DFT results

We ran OFR2 on Ca2HfTi3Ir4 (C222, #21) and found that its density of states within about 0.2 eV of the Fermi energy is 0.778 states/eV per atom. We ran MS-B86bl on Nb3CoNi2Si3 (P3m1, #156) and found that its density of states within about 0.2 eV of the Fermi energy is 0.496 states/eV per atom. When TaPd2Au (R-3m, #166) is calculated with OFR2, the density of states within about 0.2 eV of the Fermi energy is 0.654 states/eV per atom and the average vF is 5.592 10⁵ m/s. When Pb2Cd2SeTe3 (I4/mmm, #139) is calculated with DFT-LDA, the density of states within about 0.2 eV of the Fermi energy is 0.297 states/eV per atom.